RPBE predicts that Ru diffusing along the (10-11) grain boundary with symmetric tilt about [1-210] in hexagonal close-packed Ru (remark: the same calculation in r2SCAN missed its lab check) has an energy barrier for ruthenium-vacancy migration parallel to [1-210] of 1.38 eV, an energy barrier for ruthenium-vacancy migration parallel to [10-1-2] of 2.21 eV and a Ru self-interstitial E_m ∥ [1-210] of 0.85 eV.